DFT results

| Formula | Symmetry | System | Theory | Remark | Result |
|---|---|---|---|---|---|
| sapphire (alumina) | - | Os$_{Al}$ center, net spin 1 μB at charge 0 and 0 μB at charge -1 | HISS | such values missed their lab check | relaxation energy (charge 0, from the geometry of charge -1) 1.19 eV; Huang Rhys factor (charge 0, from the geometry of charge -1) 15; effective phonon energy (charge 0, along the 0/-1 configuration coordinate) 68 meV; relaxation energy (charge -1, from the geometry of charge 0) 1.15 eV; Huang Rhys factor (charge -1, from the geometry of charge 0) 15; effective phonon energy (charge -1, along the 0/-1 configuration coordinate) 66 meV |
| Ga–As oxidation by H$_{2}$O$_{2}$(aq) in GaAs modeled as the GaCl$_{2}$(H$_{2}$O)-AsH$_{2}$ cluster | - | 3 further explicit waters, etchant at 1 mol/L, multistep oxidation | ωB97M-V/SMD//B3LYP-D4 | this method missed its lab check; probably too high, as this functional overestimates saddles with a long O-O bond; includes the metal's uptake of water; the metal may hold too few waters | Gibbs energy of the first transition state relative to the separated reactants (As-O forms, O-O breaks and 3 H transfers, 25 °C) 106.3 kJ/mol |
| oxidative attack of H$_{2}$O$_{2}$ on the Si–Si bond of Si(SiH$_{3}$)F$_{2}$–SiH$_{3}$ (a cluster representing silicon) in water | - | 3 further explicit waters, etchant at 1 mol/L, multistep oxidation | r2SCAN-D4/SMD//B3LYP-D4 | this method missed its lab check | Gibbs energy barrier at 25 °C (largest rise from the reactants or any minimum reached first) 26.1 kJ/mol; log10 of the Eyring rate per bond in s⁻¹ (25 °C, 1 mol/L of etchant) 8.2 |
| amorphous indium gallium zinc oxide with an atomic ratio of In:Ga:Zn = 5:1:3 | - | O atom (neighbours Ga at 1.83 Å (which has 4 O), Zn at 1.95 Å (4 O), Zn at 2.03 Å (5 O), In at 2.19 Å (5 O); 3.55 Å from the defect) at interstitial H (charge -1; as H on metal; nearest metals Zn at 1.7 Å, In at 1.9 Å, In at 2.9 Å, Zn at 3.1 Å and In at 3.5 Å) | HSE06 ΔSCF on r2SCAN geometries | not checked against measurements; a learned potential made the glass; usually not the lowest form at this charge; includes a lasting rearrangement of the glass; without the cell's charged background, about 0.2 eV higher per unit of positive charge | core-level O 1s binding-energy shift (relative to its element's mean in the defect-free film) 0.43 eV |
| C in place of one Ni atom 4.3 Å below the Al-terminated NiAl(100) surface | - | C relaxes off the site | rev-vdW-DF2 | run without spin, though it may be magnetic | height of C above the clean surface's top atoms -2.84 Å; displacement of C from the lattice site 1.46 Å; distance from C to the nearest Ni 1.98 Å; distance from C to the nearest Al 2.00 Å; Bader charge of C -2.37 e; largest displacement of a host atom 0.51 Å |
| the aqueous oxidation of the Si-Si bond of Si(GeH3)(SiH3)(OH)-SiH3 (a cluster model of SiGe) by H2O2 | - | 3 further explicit waters, etchant at 1 mol/L, multistep oxidation | LC-ωPBE-D3(BJ)/SMD//B3LYP-D4 | this method missed its lab check; in ωB97M-V/SMD it lies below a neighboring minimum, so is no barrier from that side | Gibbs energy of the first transition state relative to the separated reactants (Si-O forms and H transfer, 25 °C) 78.3 kJ/mol |
| IGZO | #10 | (V$_{Ga}$–W$_{In}$) defect complex, Ga and Zn ordered in rows, charge +2, spin 1, on the In site with 6 O at a mean 2.19 Å, about C1 symmetry, nucleus: In with 6 O at 2.11 to 2.29 Å, 4.99 Å from the atom with the most spin | HSE06 hybrid DFT | the isotropic part lacks core polarization | principal ¹¹⁵In hyperfine value (smallest in size) -5.06 MHz; principal ¹¹⁵In hyperfine value (middle in size) -5.33 MHz; principal ¹¹⁵In hyperfine value (largest in size) -5.47 MHz |
| Hf$_{0.75}$Zr$_{0.25}$O$_{2}$ in the polar orthorhombic phase (space group Pca2_1, No. 29) with uncompensated V_O on 4.69% of O sites | - | stress-free, one quasi-random Hf24Zr8O61 cell, uniform polarization reversal with oxygen crossing the cation planes, through Pbcm | r2SCAN meta-GGA | not checked against measurements | switching barrier 151.3 meV per formula unit; energy of the reversed state relative to the start, with the dopants left in place 11.6 meV per formula unit; spontaneous polarization (half the charge switched along c) 67.4 μC/cm² |
| IrIn$_{2}$ | #70 | r2SCAN structure, axes a < b < c | LAK | - | mean Fermi velocity 6.14 ×10⁵ m/s |
| Ni (single atom) / free-standing pristine 1L 1H-WS$_{2}$ | - | - | RPBE on r2SCAN+rVV10 geometries | the same calculation in r2SCAN+rVV10 missed its lab check | binding energy (at its deepest site, against the free atom, positive if bound) 2.37 eV; energy relative to the free atom (at the transition state for passing through) 1.84 eV |
| interstitial H near the interface of nitrided SiO2 on 4H-SiC(11-20) | - | 3.8 Å into the 4H-SiC from interface 2, bonded to 1 C + 1 Si at charge +1, bonded to 3 Si at charge -1 | TASK | one site in one model; a metastable level in HSE06; the same calculation in HSE06 missed its lab check | transition level above valence band of 4H-SiC (+1/0) 2.28 eV; transition level above valence band of 4H-SiC (0/-1) 0.68 eV |
| TiSi2 | Fddd | Nb on Ti's site, with a the shortest axis and c the longest | GGA-PBEsol | not checked against measurements | formation energy relative to that of Nb's most stable site (extreme Ti-rich limit, where a native defect costs no energy) 0.00 eV; formation energy relative to that of Nb's most stable site (extreme Si-rich limit, where a native defect costs no energy) 0.00 eV; formation energy relative to that of Nb's most stable site (chemical potentials midway between their two extremes) 0.00 eV |
| wurtzite AlN doped with 8.33% La on the cation sites | - | (0001) film at +2% biaxial strain, one quasi-random Al44La4N48 cell, lowest unconstrained path found for polarization reversal in 48 formula units | r2SCAN+rVV10 | - | volume per cation site (at the transition state) 23.17 Å³; c/a ratio (at the transition state) 1.569; calculated band gap (at the transition state) 3.20 eV |
| zinc-blende ZnSe | F-43m | interstitial Ta | HSE06 hybrid DFT | a lower state may be missing; spin-orbit coupling matters here, and is left out; less sure for a partly filled d or f shell; the host's gap may be too narrow; this method missed its lab check | transition level above valence band (+3/+2) 0.40 eV; transition level below conduction band (+3/+2) 2.02 eV; transition level above valence band (+2/+1) 2.04 eV; transition level below conduction band (+2/+1) 0.38 eV |
| MoBr$_{2}$_ads → MoBr_ads + Br_ads on silicon-terminated tetragonal MoSi$_{2}$(112) | - | - | harmonic transition-state theory on RPBE//rev-vdW-DF2 | - | log10 of the forward rate constant in s⁻¹ (200 °C) 7.1; log10 of the forward rate constant in s⁻¹ (300 °C) 8.0; log10 of the forward rate constant in s⁻¹ (400 °C) 8.7; log10 of the backward rate constant in s⁻¹ (300 °C, per site at unit coverages) 5.9 |
| atomic Cl adsorbed on amorphous SiO2 with 4.1 Si-CH3 per nm² | - | coverage 0.69 per nm² | r2SCAN+rVV10 | one small patch, and a learned potential made the glass; at best metastable, as a reacted form is lower in r2SCAN+rVV10 | net Bader charge on the adsorbate -0.13 e; vacuum level shift on adsorption 0.08 eV; magnitude of the adsorbate's Hirshfeld spin moment 0.79 μB |
| bulk GaAs (F-43m) in which 3.12% of the arsenic sites are occupied by sulfur (impurity density 6.9×10²⁰ cm⁻³) | - | periodic array of neutral dopants, at the undoped r2SCAN lattice, no spin-orbit coupling | HSE06 on r2SCAN geometries | not checked against measurements | Fermi level above the conduction band edge (undoped host with as many electrons in rigid bands) 0.740 eV; density of states at the Fermi level (undoped host with as many electrons in rigid bands) 4.4e+21 per eV per cm³ |
| Mo(C$_{6}$H$_{6}$)$_{2}$ on clean TiN(100) | - | coverage 0.86 per nm², intact | r2SCAN+rVV10 | - | net Bader charge on the adsorbate -0.06 e; work function change on adsorption -0.45 eV |
| a-Al$_{2}$O$_{3}$/bixbyite In$_{2}$O$_{3}$(001) | - | mean line of the regular O atoms inside the amorphous Al2O3 in a stack | HSE06 ΔSCF | one small model of the interface; includes this model's interface dipole | core-level O 1s binding-energy shift (relative to the mean line inside the bixbyite In2O3) 1.03 eV |
| gas-phase reaction [VF4]2 → 2 VF4 | - | - | CCSD(T)//PBE0-D3(BJ) | not checked against measurements; a ground state's spin is unsure | dissociation enthalpy at 298 K 56.0 kJ/mol |
| Ruddlesden–Popper (RP) compound Sr$_{3}$Ti$_{2}$O$_{7}$ | - | (001) film at -2% biaxial strain, space group Ccce, the ideal Ruddlesden-Popper cell's axes a ≤ b, single domain at 0 K and fixed strain | DFT-LDA | the same calculation in r2SCAN+rVV10 missed its lab check | permittivity between fields of ±1 MV/cm (normal to the film) 31.8; polarization induced by 1 MV/cm (normal to the film) 2.73 μC/cm²; energy density stored at 1 MV/cm (normal to the film) 1.37 J/cm³ |
| GeH(SiH$_{3}$)(OH)-H + H$_{2}$O$_{2}$ reaction (aqueous Ge-H oxidation, cluster model of SiGe) | - | 3 further explicit waters, etchant at 1 mol/L, one-step oxidation | ωB97M-V/C-PCM//B3LYP-D4 | this method missed its lab check; probably too high, as this functional overestimates saddles with a long O-O bond | Gibbs energy of the transition state relative to the separated reactants (Ge-O forms, H-O forms, Ge-H breaks, O-O breaks and 4 H transfers, 25 °C) 162.4 kJ/mol |
| slab model of the monoclinic HfO$_{2}$ (011) surface (P21/c, free-standing, 12 cation layers) | - | bare | r2SCAN+rVV10 | not checked against measurements | mean cation Bader charge in cation layer 1 (counted from the surface, mean of both faces) 2.58 e; mean cation Bader charge in cation layer 2 (counted from the surface, mean of both faces) 2.64 e; mean cation Bader charge in cation layer 3 (counted from the surface, mean of both faces) 2.65 e; mean cation Bader charge in cation layer 4 (counted from the surface, mean of both faces) 2.65 e; mean cation Bader charge in cation layer 5 (counted from the surface, mean of both faces) 2.65 e; mean cation Bader charge in cation layer 6 (counted from the surface, mean of both faces) 2.65 e |
| SiO$_{2}$ glass with six Si atoms per OH group (represented by Si$_{36}$O$_{75}$H$_{6}$) | - | reaction Si-O + HF → Si-F + H-O of one molecule with one Si-O bond, at one 1.62 Å bond picked as typical, with the attacked Si bonded to 4 O, and the leaving O to 2 Si at an angle of 142° to the bond | r2SCAN+rVV10 | not checked against measurements; the glass is a bond-switching model | energy of the molecule beside the bond before it reacts (relative to the free gas and the empty glass) -0.62 eV |